Calculated properties

γ-indium(II) selenide (R3m, no. 160), Ge dopant on a Se site (GeSe), at the 3a Wyckoff position with 3 In nearest neighbours, average distance 2.65 Å | HSE06 hybrid DFT | nearest-neighbour Ge–In distance, charge state 0: 2.57 Å | Ge displacement from the ideal lattice site, charge state 0: 0.20 Å | nearest-neighbour Ge–In distance, charge state -1: 2.58 Å | Ge displacement from the ideal lattice site, charge state -1: 0.19 Å | nearest-neighbour Ge–In distance, charge state -2: 2.61 Å | Ge displacement from the ideal lattice site, charge state -2: 0.53 Å